Calculated properties

rhombohedral CsVF$_6$ (cesium hexafluorovanadate(V)) (#148); r2SCAN+rVV10; D$_{calc}$: 3.85 g/cm3; decomposition energy ΔE$_d$ (compound minus competing phases): -151 meV/atom; energy of cohesion: 4.53 eV/atom
hexagonal CrS (chromium(II) sulfide) (#194); r2SCAN; D$_{calc}$: 4.37 g/cm3; decomposition energy ΔE$_d$ (compound minus competing phases): 27 meV/atom; energy of cohesion: 4.09 eV/atom; DOS at E$_F$: 0.40 per eV per atom [experimental value: density 4.85 g/cm³ (hexagonal); CrS (phase not stated): cohesive energy 824 kJ/mol (heats of formation)]
triclinic AgF$_6$Sc (#2); r2SCAN+rVV10; D$_{calc}$: 4.16 g/cm3; energy of cohesion: 4.22 eV/atom
RbBeNbO4 (P21); r2SCAN; D$_{calc}$: 3.89 g/cm3; decomposition energy ΔE$_d$ (compound minus competing phases): 62 meV/atom; energy of cohesion: 5.93 eV/atom
orthorhombic Ba$_2$O$_5$Tl$_2$ (#62); r2SCAN; D$_{calc}$: 7.67 g/cm3; decomposition energy ΔE$_d$ (compound minus competing phases): -21 meV/atom; energy of cohesion: 4.26 eV/atom
hexagonal B$_2$LuRh$_3$ (#191); r2SCAN+rVV10; D$_{calc}$: 10.96 g/cm3; energy of cohesion: 6.54 eV/atom; DOS at E$_F$: 0.354 per eV per atom
tetragonal Nb$_2$Zn (#139), no spin; r2SCAN; D$_{calc}$: 8.32 g/cm3; energy of cohesion: 4.76 eV/atom; DOS at E$_F$: 0.772 per eV per atom
K6CdO4 (P63mc); r2SCAN; D$_{calc}$: 3.18 g/cm3; decomposition energy ΔE$_d$ (compound minus competing phases): -28 meV/atom; energy of cohesion: 2.86 eV/atom
monoclinic F$_4$H$_3$NO$_2$ (#8); rev-vdW-DF2; D$_{calc}$: 1.55 g/cm3; decomposition energy ΔE$_d$ (compound minus competing phases): 20 meV/atom
monoclinic CuLuS$_2$ (#14); r2SCAN+rVV10; D$_{calc}$: 7.16 g/cm3; decomposition energy ΔE$_d$ (compound minus competing phases): 29 meV/atom; energy of cohesion: 5.26 eV/atom
CsNaBaH4 (I4mm); r2SCAN; D$_{calc}$: 3.51 g/cm3; decomposition energy ΔE$_d$ (compound minus competing phases): 12 meV/atom; energy of cohesion: 2.30 eV/atom
α-BaO$_8$P$_2$Zr (#12); r2SCAN; D$_{calc}$: 3.85 g/cm3; decomposition energy ΔE$_d$ (compound minus competing phases): -13 meV/atom; energy of cohesion: 6.18 eV/atom